{"formula": "B- and P-doped silica glass with B:P:Si = 3:2:14 (simulated as Si28B6P4O75)", "case": "reaction B-O + HF → B-F + H-O of one molecule with one B-O bond, at one 1.37 Å bond picked for a low transition state, with the attacked B bonded to 3 O, and the leaving O to 1 B and 1 Si at an angle of 127° to the bond, with the molecule beside it, before it reacts", "xc": "r²SCAN+rVV10", "remark": "the glass is a bond-switching model", "B(attacked)–O(leaving) distance [angstrom]": 1.37, "d(B–F) between the attacked atom and the F from the molecule [angstrom]": 2.83, "interatomic distance between the reacting molecule's F and the migrating H [angstrom]": 0.95, "distance d(O–H) between the leaving and transferred atoms [angstrom]": 3.26}